Simulation summary

| Crystal | Space group | Theory | Remark | ΔHf [eV per atom] |
|---|---|---|---|---|
| SnMoSSe3 | P3m1 | PBE | doubtful: it includes the strain energy of another functional's geometry | -0.24 |
| Fe3Cu5 | Pmm2 | PBE | - | 0.12 |